First-principles data

Task: estimate the hybrid DFT (HSE06) result for a freestanding sheet of TiCl3.
Answer: largest single-site spin moment (m_max) 0.921 Bohr magnetons

Q: What does DFT-PBEsol give for Sc4CdPb [P-6m2, hexagonal]?
A: The formation energy per atom is -0.32 eV per atom.

Task: estimate the DFT-PBEsol result for Ba2BiTaS6 [Fm-3m, cubic] (under 2 GPa).
Answer: cell parameter a 10.04 Å, calculated density 5.616 g/cm³, mean nearest-neighbour (NN) spacing 2.646 Å, distance from sulfur to the closest atom in its first coordination shell 2.389 Å, d_max from S to its first coordination shell 2.634 Å and (V − V0)/V0 -2.686 %

Q: What does TPSS give for C14 Laves phase NbFe2 ((0001) in-plane biaxial strain of -3%) (remark: doubtful)?
A: The calculated Eg is 0.00 eV.

Task: estimate the MACE-MPA-0 (machine-learned potential) result for SrAl2ZrO6 [P4/mmm, tetragonal].
Answer: volume per atom 10.3 A^3/atom

Task: estimate the SCAN result for a freestanding sheet of SnGeHf2O6 (+1% in-plane biaxial strain).
Answer: hole effective mass mh* harmonically averaged over directions 1.351 m_e

Task: estimate the MACE-MPA-0 (machine-learned potential) result for RuAl2 [I4/mmm, tetragonal] (under uniaxial strain of -1.5% in the [100] direction).
Answer: lowest optical-branch frequency at the BZ center (negative for an imaginary mode) 231.1 cm⁻¹

Task: estimate the DFT (r2SCAN) result for wurtzite ZnS.
Answer: melting temperature 1837 K
As measured, ZnS (wurtzite, P63mc) has a melting point of 1850 °C (at 150 atm).

Q: What does MACE-MPA-0 (machine-learned potential) give for NaLaSn2O6 [Fm-3m, cubic]?
A: The volume per atom is 13.5 A^3/atom.

Q: What does DFT-PBE give for TaMoCo6 [P-6m2, hexagonal] ((0001) in-plane biaxial strain of -1.5%)?
A: The D(E) averaged from about 0.2 eV below to about 0.2 eV above EF is 0.952 states/eV per atom.

Task: estimate the hybrid DFT (HSE06) result for HfTiSe4 [Pc, monoclinic] (constrained to the HfTiS4 lattice) (remark: doubtful: the step to a band edge, which was taken from another method's bands, may not hold here).
Answer: calculated lowest direct band-gap energy E_dir 0.801 eV

Task: estimate the DFT (r2SCAN) result for CuPt [P-6m2, hexagonal] (remark: doubtful).
Answer: D(E) averaged from about 0.2 eV below to about 0.2 eV above EF 0.386 states/eV per atom